DFT results

NH$_2$N(a) → NHN(a) + H(a) on the W(110) facet by rev-vdW-DF2 (remark: this method missed its lab check) → activation barrier from the adsorbed reactant 1.13 eV
(O$_2$)_i in a-InZnO (In:Zn = 1:2), at a site beside a void where it rests at charge 0 as a triplet O2 molecule, with O bonded to In at 2.38 Å, and O bonded to In at 2.57 Å by r²SCAN (remark: a learned potential made the glass; not checked against measurements, and a related check on crystals missed; one site in one model; in a larger cell the conduction band may take its electrons) → effective correlation energy U 0.87 eV
a-Al$_2$O$_3$ (7.2 OH/nm²), reaction O-H* + Hf(NMe2)4 → O-Hf(NMe2)3* + HNMe2 (Hf(NMe2)4 = tetrakis(dimethylamido)hafnium) at a full inhibitor layer of acetic acid (bound by AcOH + OH* → C2H3O2* + H2O; 5.4 per nm²), 1.11 nm² supercell, gas pressure 10 Pa by transition-state theory on rev-vdW-DF2//r2SCAN+rVV10 (remark: not checked against measurements; a surface atom is drawn up, over an unknown barrier; one patch of a glass that a learned potential made; the reference layer relaxed to a lower form; the slab has a lower form; with estimated vibrations) → log10 of the net rate per site in s⁻¹, ignoring competing reactions (150 °C) -21.8, log10 of the net rate per site in s⁻¹, ignoring competing reactions (250 °C) -18.7, log10 of the net rate per site in s⁻¹, ignoring competing reactions (350 °C) -16.5
AlRu [Pm-3m], tensile loading in the [100] direction, uniaxial stress state by RPBE (remark: the same calculation in r2SCAN missed its lab check) → ideal tensile strength (first peak of the true stress) 21.3 GPa
gas-phase reaction CrO2(OiPr)2 → CrO2H(OiPr) + Me2CO by ωB97M-V//PBE0-D3(BJ) (remark: not checked against measurements) → reaction enthalpy at 298 K 117.1 kJ/mol, Gibbs energy of reaction at 298 K and 1 bar 58 kJ/mol, Gibbs energy of reaction at 500 K and 1 bar 18 kJ/mol, Gibbs energy of reaction at 700 K and 1 bar -22 kJ/mol
m-ZrO$_2$, V$_{\mathrm{O}}$-V$_{\mathrm{O}}$ pair, lowest formation energy configuration for each q by r²SCAN (remark: not checked against measurements) → lowest principal value of the elastic dipole (positive if it expands the crystal) (charge 0) -4.3 eV, middle principal value of the elastic dipole (positive if it expands the crystal) (charge 0) 0.4 eV, highest principal value of the elastic dipole (positive if it expands the crystal) (charge 0) 1.2 eV
gas-phase reaction In(NMe2)2(OH) → In(NMe2)(OH) + NMe2 by r2SCAN-D4//PBE0-D3(BJ) (remark: not checked against measurements) → bond dissociation enthalpy at 298 K 180.0 kJ/mol
low-density a-InGaZnO$_4$ (ρ = 4.75 g/cm³), O atom (neighbours Ga at 1.82 Å (which has 4 O), In at 2.10 Å (4 O), In at 2.23 Å (5 O); 3.16 Å from the defect) at an O vacancy (charge +2; the missing O was bonded to 1 In and 2 Zn; nearest metals In at 2.3 Å, Zn at 2.5 Å, Zn at 2.8 Å, Ga at 3.2 Å and Ga at 3.4 Å), broadened by 1 eV, energy scale aligned to the experimental peak of ZnO by r2SCAN with half a core hole (remark: such values missed their lab check; a learned potential made the glass) → onset of the O K-edge absorption (where the cross-section reaches 0.25 Mb) 530.53 eV, centroid of the O K-edge absorption (over 528 to 548 eV) 538.45 eV, peak energy of the O K-edge absorption (1st of 3 peaks) 534.2 eV, peak energy of the O K-edge absorption (2nd of 3 peaks) 538.4 eV, peak energy of the O K-edge absorption (3rd of 3 peaks) 544.0 eV
Co on free-standing pristine 1L 1H-WSe$_2$ under +6% biaxial strain (tensile) by RPBE on r2SCAN+rVV10 geometries (remark: the same calculation in r2SCAN+rVV10 missed its lab check; may not be converged) → energy relative to the free atom (at the transition state for passing through) -1.40 eV
isolated neutral H–Au atom pair, lowest-energy electronic solution found, vs. two non-interacting atoms by scalar-relativistic PBE0 (remark: not checked against measurements) → interaction energy (1.3 Å apart) -2.254 eV
cubic Y$_2$O$_3$, V$_{\mathrm{O}}$-V$_{\mathrm{Y}}$ pair, lowest formation energy configuration for each q by DD-r2SCAN (remark: a doubtful electronic state; not checked against measurements) → lowest principal value of the elastic dipole (positive if it expands the crystal) (charge -3, Fermi level at the valence band top) 8.6 eV, middle principal value of the elastic dipole (positive if it expands the crystal) (charge -3, Fermi level at the valence band top) 9.5 eV, highest principal value of the elastic dipole (positive if it expands the crystal) (charge -3, Fermi level at the valence band top) 21.8 eV
MgO [Fm-3m], V$_{\mathrm{Mg}}$-V$_{\mathrm{O}}$ pair, charge -1, spin 1/2, about C4v symmetry, nucleus: O with 6 Mg at 2.09 to 2.13 Å, 3.66 Å from the atom with the most spin, mean of 4 alike by PBEsol on HSE06 geometries → isotropic ¹⁷O hyperfine coupling a -17.6 MHz, axial ¹⁷O hyperfine coupling b (A∥ = a + 2b) -2.58 MHz, quadrupole coupling eQVzz/h of ¹⁷O -0.58 MHz, net spin on the atom (in its Voronoi cell) 0.019 electrons
amorphous phase of In-Ga-Zn-O with 4:2:3 cation stoichiometry, O atom (bonded to 3 In; 2.97 Å from the defect) at interstitial H (charge -1; as H on metal; nearest metals In at 1.8 Å, Ga at 2.3 Å, Ga at 2.7 Å, Zn at 2.8 Å and Zn at 3.0 Å) by HSE06 on r2SCAN geometries (remark: such values missed their lab check; a learned potential made the glass; usually not the lowest form at this charge) → quadrupole coupling C_Q of ¹⁷O 5.68 MHz
Ge-doped antipolar orthorhombic Pbca Hf$_{0.5}$Zr$_{0.5}$O$_2$ with 6.25% of the cation sites occupied by Ge, film constrained in plane to the (001) net of the polar phase, biaxially strained by -1%, own lowest-energy orientation, alloy modeled by one Hf$_{15}$Zr$_{15}$Ge$_2$O$_{64}$ SQS by r2SCAN+rVV10 → effective coordination number of Ge 5.8, mean bond length of Ge 1.946 Å, effective coordination number of Hf 6.8, mean bond length of Hf 2.130 Å, effective coordination number of Zr 6.8, mean bond length of Zr 2.143 Å
am-SiO$_2$ with a surface concentration of 4.1 Si-CH$_3$ moieties per nm², surface O atom (bonded to 2 Si, and to Al of the adsorbate; 1.5 Å below the adsorbate-free surface's top heavy atom) beside intact adsorbed AlMe2Cl, at a coverage of 0.69/nm² by HSE06 ΔSCF on r2SCAN+rVV10 geometries (remark: its lab check passed, but had no case like this; one small patch, and a learned potential made the glass) → core-level O 1s binding energy (from the vacuum level of the adsorbate-free surface, calibrated to one measured line) 537.98 eV, core-level O 1s binding-energy shift (relative to the substrate's own line) 0.71 eV
Ge-doped t-ZrO$_2$ (P42/nmc, 6.25% Ge on cation sites), stress-free, Zr$_{30}$Ge$_2$O$_{64}$ SQS supercell, one configuration by r2SCAN+rVV10 → density 6.059 g/cm³, effective polar phonon frequency 233 cm-1
wurtzite AlN with 16.7% B on the cation sublattice, film orientation (0001), biaxial strain -2%, one Al$_{40}$B$_8$N$_{48}$ SQS, switching path: uniform, via layered hexagonal by r2SCAN+rVV10 → volume per cation site (at the transition state) 19.11 Å³, c/a ratio (at the transition state) 1.705, computed band gap (at the transition state) 3.79 eV
gas-phase dissociative electron attachment e⁻ + C6F14 → n-C3F7⁻ + n-C3F7, parent molecule: perfluorohexane by r2SCAN-D4//ωB97X-D3(BJ) (remark: not checked against measurements) → thermochemical threshold energy at 0 K 1.52 eV
uncovered (0001) face of ruthenium, surface Ru atom (bonded to 9 Ru, and to C of the adsorbate; level with the adsorbate-free surface's top heavy atom; one of 3 alike) beside reacted AlHMe2 (split into CH4Al (on Ru) and CH3 (on Ru)), at a coverage of 0.99/nm² by RPBE ΔSCF on r2SCAN+rVV10 geometries (remark: its lab check passed, but had no case like this; other products may be lower) → core-level Ru 3d5/2 binding energy (from the Fermi level, calibrated to one measured line) 279.79 eV, core-level Ru 3d5/2 binding-energy shift (relative to the substrate's own line) -0.21 eV
gas-phase dissociation HfCp2Me2⁺ → HfCpMe2⁺ + Cp by ωB97M-V//ωB97X-D3(BJ) (remark: not checked against measurements) → dissociation energy at 0 K 2.63 eV
CoCl$_2$ (10-14) with one CoCl$_2$ unit added, reaction Co* + 2 Cl* + 2 CH4(g) → Co(CH3)2(g) + 2 HCl(g) at the added Co atom (originally bonded to 4 Cl), A = 1.49 nm² per surface cell by HSE06-D3(BJ)//r2SCAN+rVV10 (remark: r2SCAN+rVV10 missed its lab check on which materials etch) → overall reaction energy per atom removed 5.42 eV
isolated neutral S–Hf atom pair, lowest-energy electronic solution found, classical scattering integral over the repulsive part of the pair potential, energy as E$_{CM}$ by scalar-relativistic LDA (remark: not checked against measurements) → momentum-transfer cross section (at 100 eV) 3.97 Å², momentum-transfer cross section (at 300 eV) 2.47 Å², momentum-transfer cross section (at 1000 eV) 1.30 Å², momentum-transfer cross section (at 3000 eV) 0.671 Å²
LaAl$_2$ [Fd-3m], V$_{\mathrm{La}}$ by RPBE + defect scattering theory (remark: not checked against measurements) → residual resistivity in the dilute limit 32.3 μΩ cm per at.%
gaseous SbH2F, name: fluorodihydridoantimony by ωB97X-D3(BJ) → Hirshfeld charge on the Sb atom 0.39 e, Hirshfeld charge on each H atom -0.06 e, Hirshfeld charge on the F atom -0.28 e
amorphous phase of In-Ga-Zn-O with 2:1:2 cation stoichiometry, Zn atom (bonded to 4 O at 1.92 to 2.04 Å), no defects, quench #2 by r2SCAN with semicore states (remark: such values missed their lab check; a learned potential made the glass; the sign means little, as η is near 1) → quadrupole coupling C_Q of ⁶⁷Zn -18.4 MHz
gas-phase electron-impact dissociative ionization RhCl(CO)$_3$ + e⁻ → CO⁺ + RhCl(CO)$_2$ + 2e⁻ by ωB97M-V//ωB97X-D3(BJ) (remark: not checked against measurements) → thermochemical threshold energy at 0 K 15.50 eV
free-standing (110) slab of polar orthorhombic (Pca21) HfO$_2$ with 8 cation layers, polar c axis, 1 × (3 O → 2 N) per 36 Å² cell on each surface by HSE06 on r2SCAN+rVV10 geometries (remark: not checked against measurements) → surface energy (mean of both faces, relative to the crystal and free NH3 and H2O at 0 K) 3.48 J/m2, energy relative to the bulk monoclinic (P21/c) phase and free NH3 and H2O at 0 K 1063.2 meV per cation, energy of the crystal that it was cut from relative to the bulk monoclinic (P21/c) phase 72.4 meV per cation, energy change from the bare film (per 3 O replaced by 2 N, taking up NH3 and giving off H2O, negative if favorable) 4.135 eV, magnitude of the difference between its faces' vacuum levels 0.00 eV, change in ionisation energy from the bare film (from the bulk band edge, mean of both faces) -0.17 eV
Heusler AlScAu$_2$, r²SCAN geometry by PBEsol → mean Fermi velocity 7.79 ×10⁵ m/s
reaction Mo(OH)* + H* → Mo* + H2O* on Si-terminated hexagonal MoSi2(10-11) by RPBE//rev-vdW-DF2 (remark: this method puts whole depositions too far uphill) → reaction energy (each species adsorbed separately) 1.58 eV
WCl$_6$ on clean Co(0001), 1.19 intact molecules per nm² by r2SCAN+rVV10 (remark: this method missed its lab check; partly dissociated, with a bond stretched by over 18%; at best metastable, as a reacted form is lower in r2SCAN+rVV10) → adsorption energy (negative if bound) -3.22 eV
amorphous indium zinc oxide with an atomic In:Zn ratio of 1:3, H atom (neighbours Zn at 1.64 Å (which has 3 O), In at 1.84 Å (5 O); nearest O at 2.56 and 2.62 Å; H at 2.17 Å) at an O vacancy holding two H (charge 0; as two H on metals; the missing O was bonded to 2 In and 2 Zn; nearest metals Zn at 1.9 Å, Zn at 2.3 Å, In at 2.4 Å, In at 2.6 Å and Zn at 2.7 Å) by r²SCAN (remark: such values missed their lab check, which had only other elements; a learned potential made the glass; includes a lasting rearrangement of the glass) → quadrupole coupling C_Q of ²H 0.076 MHz, field-gradient asymmetry η 0.23
uncovered (111) face of rhodium, C atom (bonded to H, 2 C and Ru; C-C 1.41 to 1.43 Å, C-Ru 2.28 Å; one of 3 alike) of intact adsorbed Ru(EtCp)2, at a coverage of 1.01/nm² by RPBE ΔSCF on r2SCAN+rVV10 geometries (remark: its lab check passed, but had no case like this; partly dissociated, with a bond stretched by over 18%) → core-level C 1s binding energy (from the Fermi level, calibrated to one measured line) 284.60 eV